Calculated properties

| formula | system | method | remark | Hf-177 isotropic HFCC [MHz] | ¹⁷⁷Hf dipolar HFC A_dip (A∥ = A_iso + 2A_dip) [MHz] |
|---|---|---|---|---|---|
| monoclinic hafnium dioxide | barium–zirconium complex (BaHf–ZrHf), charge -1, spin 1/2, about C1 symmetry, nucleus: Hf with 7 O at 1.98 to 2.31 Å, 2.29 Å from the atom with the most spin | DD-PBE0 on HSE06 geometries | this charge is never the stable one; the isotropic part lacks core polarization | -19.3 | -0.62 |